DFT results

Calculations on an O₂Si-back-bonded Si dangling bond near the SiO2/Si(001) interface of model 2 (0.9 Å into the amorphous SiO2 from interface 1, total charge +1, reaction: Si-H + H in a bond of the channel → bare Si + H2) with r²SCAN (remark: one path at one site in one model; the bonds that change differ from those named; the same calculation in HSE06 missed its lab check) yield a forward barrier height of 1.36 eV.